Cs₂SnGeBr₆ in P4/m, (100) in-plane biaxial strain of +0.8% | LDA (remark: doubtful: the gap is so narrow that the bands may be inverted) | hole conductivity effective mass (directional harmonic mean) 0.037 m0
gamma-P₃N₅, ε_biax = -3.6% in the (001) plane, all other strains zero | LDA | hole conductivity effective mass (directional harmonic mean) 1.009 m0 | elastic strain energy 48.16 meV per atom | direction-averaged in-plane stress σ_ip (positive for tension) -24.95 GPa
ordered W₀.₅Mo₀.₅O₃ in Fm3̄m | r²SCAN (remark: doubtful) | hole conductivity effective mass (directional harmonic mean) 1.663 m0
GeSi₂N₄ in Pm, uniaxially strained by -3% along [001] | GGA-PBE | hole conductivity effective mass (directional harmonic mean) 1.132 m0 | uniaxial stress σ (positive in tension) -7.536 GPa
InGaZnO4 in R3m, -2% biaxial strain in the (0001) plane | GGA-PBEsol (remark: doubtful) | hole conductivity effective mass (directional harmonic mean) 1.063 m0
Al₂S₂Te in I4₁md | LDA | hole conductivity effective mass (directional harmonic mean) 1.569 m0
MgCdZnO₃ in P3m1, ε_biax = -3% in the (0001) plane, all other strains zero | LDA (VWN) | hole conductivity effective mass (directional harmonic mean) 1.039 m0
SnGe₇SSe₇ in Pm | rVV10 | hole conductivity effective mass (directional harmonic mean) 0.437 m0